Calculated properties

## gas-phase dissociative ionization e⁻ + Hf(OMe)4(SMe2) → Hf(OMe)3(SMe2) + OCH3⁺ (rearranged) + 2 e⁻
PBE0-D3(BJ)//ωB97X-D3(BJ) results
remark: not checked against measurements
thermodynamic threshold (T = 0 K): 12.22 eV